Computed values

Q: What does ωB97X-D3(BJ) give for gaseous Mg(EtCp)(OH) (name: (ethylcyclopentadienyl)(hydroxo)magnesium)?
A: The length of the shortest bond between central Mg and ligand C is 2.291 Å, the center-to-ligand d_max(Mg–C) is 2.302 Å, the r(Mg-O) is 1.781 Å and the EtCp-Mg-O angle is 175 degrees.